| Formula | Symmetry | System | Method | Ionization energy [eV] |
|---|---|---|---|---|
| Cu2Rb3Cl7 | Ccce | (001) face, terminated by 2 Cl, with Rb3Cu2Cl3 beneath, from the bulk band edges | r²SCAN+rVV10 | 6.52 |